Calculated properties

Crystal, Symmetry, System, Theory, Remark, Result
monoclinic cesium zinc iodide CsZnI3, "C2/m, No. 12", "(110) slab, film 8.2 angstroms in thickness", LDA, -, theoretical smallest direct gap 3.421 eV
α-quartz SiO2, P3221, "Cd substituting for Si, 1 in 18", LAK, -, net spin moment of the cell 2 μB; largest spin moment on one atom 0.428 μB
trigonal tantalum vanadium carbide Ta5VC3, "P3m1, No. 156", "neutral tantalum vacancy (Vac(Ta)) (site 1 of 5), supercell of 36 atoms", HSE06, -, density of states within about 0.4 eV of the Fermi level 0.287 states/eV per atom
Nb3WC4, R-3m, "(11-20) surface, 7.8 Å film", r2SCAN+SOC, doubtful: it includes the strain energy of another functional's geometry, surface energy 3.01 J/m2
monoclinic Zn4Cd2S5Se, "Cm, No. 8", "neutral interstitial lithium atom (Li(i)), vs. pure elements, 36 atoms/cell", r²SCAN, -, formation energy 0.06 eV
Ag3Cu4, Cm, "(010) surface, 5.5 Å film", r²SCAN, -, density of states within about 0.2 eV of the Fermi level 0.377 states/eV per atom
La8Ir3PdAu4, R-3m, "neutral Ir vacancy, 32-atom cell, from the pure elements", r²SCAN, -, formation energy 1.80 eV
tetragonal TiNi2Pd intermetallic, "P4/mmm, No. 123", -, MS0, "doubtful: the average over energy may be far from the value at the Fermi level itself, and can even change the other way", density of states within about 0.4 eV of the Fermi level 0.607 states/eV per atom
cubic francium selenide Fr2Se, "Fm-3m, No. 225", "(110) slab, film 14.9 angstroms in thickness", GAM, -, surface energy 0.17 J/m2
monoclinic WNbS3Se, "Pm, No. 6", "neutral selenium vacancy (V(Se)), supercell of 36 atoms", r2SCAN+D3(BJ), -, mean outward shift of the defect site's first shell of neighbours 0.154 Å; largest shift of a host atom 0.432 Å
monoclinic hafnium tantalum aluminum carbide Hf4Ta2Al3C3, "C2/c, No. 15", "neutral antisite aluminum on the tantalum sublattice (Al(Ta)), vs. pure elements, 24 atoms/cell", r²SCAN, -, formation energy 1.89 eV
monoclinic Al2InN2P, "Cm, No. 8", "neutral phosphorus interstitial (P(i)), vs. pure elements, 36 atoms/cell", PBEsol, -, formation energy 3.16 eV